rev-vdW-DF2 predicts that NiCp2 adsorbed on Ni/Si-terminated NiSi(111) precovered with 2.6 H per nm² (simulation cell of 1.54 nm² in the surface plane) has a Bader charge on the adsorbate (net) of -0.96 e, a ΔΦ_ads of -0.47 eV and a highest adsorbate normal-mode frequency (harmonic approximation) of 3157 cm^-1. r²SCAN+rVV10 gives a freestanding (111)-oriented Hf₀.₅Zr₀.₅O₂ thin film 5 cation layers thick, cut from the ferroelectric orthorhombic Pca2_1 phase (polar along c, Hf and Zr ordered in alternate layers, after adsorption of 1 NH₃ on each face of the 45 Å² cell) (remark: not checked against measurements; includes the effect of the field from its faces' net charge) a surface excess stress per side of the slab, parallel to the 7.14 Å cell axis (negative if compressive) of 2.05 N/m, an excess in-plane normal force per unit width per face perpendicular to the 7.14 Å cell edge (positive in tension) of 1.47 N/m and a per-face excess shear stress magnitude along the 7.14 Å cell vector of 0.45 N/m. rev-vdW-DF2 predicts that cleavage of iodine from surface-bound SiFI, with SiF and I both staying adsorbed, on Mo₃Si(110) terminated by silicon (remark: not checked against measurements) has an energy change of the surface reaction, each species adsorbed on its own of -0.07 eV. HISS gives a defect of charge +2 consisting of holes self-trapped as a peroxide in an amorphous oxide of indium, gallium and zinc in the atomic ratio 5:1:6 (averaged over sites at the VBM, EF = EC, relative to the pristine film) (remark: a learned potential made the glass; not checked against measurements, and a related check on crystals missed) a formation energy at charge +2 of 3.66 eV. r²SCAN+rVV10 predicts that the ligand transfer F* + Hhfac → hfac* + HF, which hands hfac to a top Zr atom (originally bonded to 6 F) on β-ZrF₄(100) surface (lateral cell area of 1.54 nm²) has a r(O-Zr) at the TS, bond formed of 2.24 angstrom, a r(H-F) at the TS, bond formed of 1.31 angstrom, a H-O separation at the saddle point (bond broken in the reaction) of 1.09 angstrom, a F-Zr separation at the saddle point (bond broken in the reaction) of 2.10 angstrom and a lower limit of the imaginary vibrational frequency at the transition state of 510 cm^-1. DFT-r2SCAN gives an O atom (bonded to 3 In and 1 Ga; 3.28 Å from the defect) at an O vacancy holding one H (charge -1; as H on metal; the missing O was bonded to 2 In and 1 Ga; nearest metals In at 1.4 Å, In at 1.9 Å, Ga at 2.2 Å, In at 3.4 Å and In at 3.4 Å) in non-crystalline In-Ga oxide of metal composition In:Ga = 2:1 (remark: not checked against measurements; a learned potential made the glass; metals trap two of the electrons, and in HSE06 such forms are almost never as stable as charge +1; without the cell's charged background, about 0.2 eV higher per unit of positive charge; with the core hole its sign may differ) an initial-state ΔBE(O 1s) vs. the O mean in the defect-free film of 0.13 eV and an O 1s binding energy shift in the initial-state approximation, relative to the same atom without the defect of -0.11 eV. DFT-HSE06 predicts that Sb on N's site in wurtzite GaN (P63mc) (charge +2, spin 1, about C1 symmetry, nucleus: N with 4 Ga at 1.91 to 1.98 Å, 3.17 Å from the atom with the most spin) (remark: the ground state is unsure) has a smallest-magnitude principal value of the ¹⁴N hyperfine tensor of 3.31 MHz, a principal component of A(¹⁴N) with the second-largest magnitude of 3.35 MHz, a ¹⁴N hyperfine A-tensor eigenvalue with the largest absolute value of 10.7 MHz and a core-polarization contribution to the ¹⁴N isotropic hyperfine coupling constant of -2.38 MHz. r²SCAN with HSE06 band edges gives Cu in an interstitial position in alpha-tellurium dioxide (#92) (remark: a lower state may be missing; such peaks were too low in GaN) a luminescence peak if a centre of charge +2 captures an electron radiatively of 1.75 eV.